First-principles data

monoclinic HfO2 in P21/c, Al on Hf's site next to Lu on Hf's site, charge -1, spin 1/2, about C1 symmetry, nucleus: O with 3 Hf at 2.10 to 2.15 Å and 1 O at 2.18 Å, 2.18 Å from the atom with the most spin
functional: r²SCAN on HSE06 geometries
remark: this charge is never the stable one; in a test radical the isotropic part was over 25% off the all-electron value
isotropic ¹⁷O HFCC: -87.2 MHz
anisotropic ¹⁷O hyperfine coupling constant b (A∥ = a + 2b): -66.9 MHz

HfZrO4 (HZO) in Pc, No. 7, Ga–vacancy complex (GaHf–VO), polar orthorhombic phase, Hf and Zr in alternate (001) planes, charge 0, spin 1/2, on the O site with 2 Hf and 1 Zr at a mean 2.11 Å, about C1 symmetry, nucleus: O with 2 Zr at 2.09 to 2.21 Å, 1 Hf at 2.19 Å and 1 Ga at 2.27 Å, 2.27 Å from the atom with the most spin
functional: DD-PBE0 on HSE06 geometries
remark: this charge is never the stable one
isotropic ¹⁷O HFCC: -12.2 MHz
anisotropic ¹⁷O hyperfine coupling constant b (A∥ = a + 2b): -2.24 MHz
¹⁷O NQCC: -1.66 MHz
Voronoi spin population of the atom: 0.017 electrons